Simulation summary

HSE06 gives rhombohedral Cs-Rb-Hg-Bi compound Cs2Rb2HgBi2 (space group R-3m) a calculated E_g of 0.84 eV. PBEsol+DMFT predicts that a (100) slab of tetragonal YNiZnSi2 (yttrium nickel zinc silicide) (space group I-4m2) (thickness t = 7.8 Å) has a calculated E_g of 0.00 eV. HSE06 predicts that a (110) slab of cubic RuRhAlSi (ruthenium rhodium aluminum silicide) (space group F-43m) (thickness t = 6.2 Å) has a calculated E_g of 0.00 eV. HSE06 predicts that the (110) surface of ZrAuGa (space group F-43m) (17.6 Å film) has a calculated E_g of 0.00 eV. HSE06 gives monoclinic Ta-Ru compound Ta4Ru (space group C2/m) a calculated E_g of 0.00 eV. HSE12s gives a (100) slab of monoclinic Zr3Cr2N5 (zirconium chromium nitride) (space group C2/m) (thickness t = 8.8 Å) a calculated E_g of 0.00 eV. r2SCAN+D3(BJ) predicts that trigonal Sc3As2S (space group P-3m1) has a calculated E_g of 0.00 eV. HSE03 gives trigonal Nb3S4 (niobium sulfide) (space group P-3m1) a calculated E_g of 0.00 eV. Experiment gives Nb3S4 (P63/m) a band gap of 0 eV (a metal, no gap).